Formula & Space group & System & Method & Remark & Result \\
\hline
Sn substituting for one Co atom at a depth of 0.7 Å in Si-terminated CoSi$_{2}$(111) & - & structural relaxation displaces tin from the site & BEEF-vdW on rescaled rev-vdW-DF2 geometries & the same calculation in rev-vdW-DF2 missed its lab check on pure metals; the thin clean slab is slightly more stable with its upper planes slid & substitution energy (Sn taken from solid α-Sn, Co returned to ferromagnetic solid Co) 1.16 eV \\
clean Mo(110) & - & reaction SiMe2(NMe2)2 → C6H17N2Si* + H* (by C-H scission; SiMe2(NMe2)2 = bis(dimethylamino)dimethylsilane), 1.12 nm² slab cell, gas phase at 10 Pa & transition-state theory on rev-vdW-DF2//r²SCAN+rVV10 & this method missed its lab check on sticking probabilities; with estimated vibrations & log10 of the reverse rate constant in s⁻¹ at 250 °C 1.6; decadic logarithm of the reaction probability per incident molecule at 250 °C 0.0 \\
molybdenum interstitial in amorphous Ta$_{36}$Si$_{14}$N$_{50}$ & - & largest interstitial voids as initial sites, relaxed, arithmetic mean over sites & PBEsol on r²SCAN geometries & the same calculation in r2SCAN missed its lab check; a learned potential made the glass; the electronic state varies in some hops; the glass settled further at some sites; single hops understate the barrier to diffusion & min E$_{m}$ (single hop) 1.47 eV; saddle-point energy of the lowest-barrier hop relative to bulk Mo 1.74 eV \\
gaseous SnCl2I & - & name: dichloroiodotin & CCSD(T)//ωB97X-D3(BJ) & not checked against measurements; probably a little low, as the bonds to iodine come out too short & VEA 3.29 eV; vertical electron detachment energy of the anion 4.37 eV \\
freestanding HfO$_{2}$ membrane with (011) faces and 8 cation layers, derived from the polar oIII polymorph (Pca2_1) & - & polar c axis, 3 NH substituting for O per face in a 37 Å² surface cell & HSE06 on r²SCAN+rVV10 geometries & not checked against measurements; includes the effect of the field from its faces' net charge & surface excess energy per unit area, averaged over the top and bottom surfaces and referenced to the crystal and free NH$_{3}$ and H$_{2}$O at 0 K 2.896 J/m²; energy above the monoclinic bulk (space group P21/c), with NH$_{3}$ and H$_{2}$O referenced to the free molecules at 0 K 911.7 meV per cation \\
α-Al$_{2}$O$_{3}$ (0001), clean surface & - & reaction AlCl3(CO)* + 3 H* (on O) → Al vacancy holding 3 H + AlCl3(CO)(g) at a top Al atom (originally bonded to 3 O), 1.37 nm^2 surface supercell & RPBE//r²SCAN+rVV10 & not checked against measurements; a state may be metastable & desorption energy of the etching product 1.82 eV \\
amorphous In-Ga-Zn oxide (In:Ga:Zn = 1:1:2) & - & Zn atom (neighbours O at 1.90, 1.94, 1.98 and 2.07 Å; nearest metal Zn at 2.92 Å), defect-free, quenched sample 2 & HSE06 ΔSCF on r²SCAN geometries & not checked against measurements; a learned potential made the glass & E$_{B}$(Zn 2p) − ⟨E$_{B}$(Zn 2p, defect-free film)⟩ -0.54 eV \\
In-Ga-O in the amorphous phase (In:Ga at. ratio 1:1) & - & O atom (bonded to 1 In and 2 Ga; 3.25 Å from the defect) at interstitial H (charge +1; as a hydroxyl; nearest metals In at 2.6 Å, In at 2.7 Å, Ga at 2.8 Å, In at 2.8 Å and Ga at 2.9 Å) & r2SCAN & not checked against measurements; a learned potential made the glass; without the cell's charged background, about 0.2 eV higher per unit of positive charge; with the core hole its sign may differ & initial-state contribution to the O 1s binding energy shift from the average over O atoms in the defect-free film -0.05 eV; change in the atom's initial-state O 1s binding energy on introducing the defect 0.03 eV \\
methylated amorphous SiO2 (a model of SiOCH), with 2.8 Si-CH3 and 1.4 OH per nm² & - & reaction O-H* + Ru(PhEt)(Et-chd) → O-Ru(Et-chd)(PhEt·H)* (Ru(PhEt)(Et-chd) = (1-ethyl-1,4-cyclohexadiene)(ethylbenzene)ruthenium), 1.45 nm² cell, gas at 10 Pa & transition-state theory on HSE06-D3(BJ)//r²SCAN+rVV10 & r2SCAN+rVV10 missed its lab check on sticking probabilities; a lower path may exist; one patch of a glass that a learned potential made; the product can fall back, so it assumes a further step that takes 1 s; the slab may have a lower form; with estimated vibrations & log10 of the net rate per site in s⁻¹ at 150 °C, ignoring competing reactions -13.8; log10 of the net rate per site in s⁻¹ at 250 °C, ignoring competing reactions -14.3; log10 of the net rate per site in s⁻¹ at 350 °C, ignoring competing reactions -14.6; log10 of the net rate per site in s⁻¹ at 450 °C, ignoring competing reactions -14.8 \\
gaseous SbHBr2 & - & name: dibromohydridoantimony & ωB97X-D3(BJ) & - & R_Sb–H 1.704 angstrom; centre-to-ligand Sb–Br distance 2.479 angstrom; θ(Br–Sb–Br) 99 deg; angle Br-Sb-H 93 deg \\
aqueous cleavage of the Ge-Si bond of Ge(OSiH3)(SiH3)2-SiH3 (a cluster model of SiGe under its native oxide) by F⁻ & - & 3 extra explicit H2O, [etchant] = 1 M, associative pathway & LC-ωPBE-D3(BJ)/SMD//B3LYP-D4 & this method missed its lab check; ωB97M-V's barriers for Ge and SiGe are far above those from measured etch rates & ΔG‡ at 25 °C (maximum rise in G from the reactants or any prior minimum) 162.9 kJ/mol; log10(k$_{Eyring}$/s⁻¹) per bond at 25 °C with 1 mol/L etchant -15.8 \\
the reaction Cu(CH3N(CH3)CH2C(CH3)O)(dmap)* → Cu(dmap)* + CH3N(CH3)CH2C(CH3)O* on Al-terminated θ-CuAl2(001) & - & dmap: 1-dimethylamino-2-propoxide & rev-vdW-DF2 & this method puts whole depositions too far uphill; a bond is so stretched that an adsorbate may be little more than its pieces & reaction energy at infinite separation of the adsorbed species -0.92 eV \\
rutile-type TiO$_{2}$ with 1 La and 1 V substituted on the Ti sublattice per 8-formula-unit cell & - & most stable configuration found, fully relaxed cell, P1 symmetry & PBEsol & not checked against measurements; the rutile cell is partly reconstructed & lowest optical phonon frequency at q = 0 (24-atom cell, no non-analytic correction) 53 cm-1; maximum optical phonon frequency at Γ (24-atom cell, LO–TO splitting neglected) 866 cm-1 \\
BH$_{2}$OC(CF$_{3}$)(CHC(CF$_{3}$)(O)) adsorbate on Rh(211) & - & - & rev-vdW-DF2 & - & change in zero-point vibrational energy (ZPVE) upon adsorption -0.23 eV; net Bader charge of the adsorbate -0.76 e; work-function difference between the surface with and without the adsorbate, one adsorbate per 1.78 nm² 0.32 eV; top harmonic vibrational frequency of the adsorbed species 3030 cm-1 \\
β-Ga$_{2}$O$_{3}$ & C2/m & carbon atom occupying an oxygen lattice site (CO), at the O site with 3 Ga neighbors (average distance 1.91 Å), spin moment 0 μB in the +2 charge state and 1 μB in the +1 charge state, with the +1 charge state in a metastable structure & HSE06 + one-dimensional multiphonon theory & one charge is never the lowest (negative U); from an extrapolated curve; such values missed their lab check badly, and real capture can be far faster & direct multiphonon electron capture cross-section at 300 K, charge state +2 6e-14 cm²; direct multiphonon electron capture cross-section at 150 K, charge state +2 1.3e-13 cm²; direct multiphonon electron capture cross-section at 450 K, charge state +2 3.6e-14 cm²; direct multiphonon rate coefficient for electron capture at T = 300 K into the defect with initial charge q = +2 1.4e-06 cm³/s; activation energy of the electron capture cross-section near 300 K, charge state +2 -0.03 eV \\
gas-phase EI fragmentation pathway SiHF$_{2}$Cl + e⁻ → SiHF$_{2}$ + Cl⁺ + 2e⁻ & - & - & B2GP-PLYP-D3(BJ)//ωB97X-D3(BJ) & not checked against measurements & reaction threshold energy from thermochemistry at 0 K 17.81 eV \\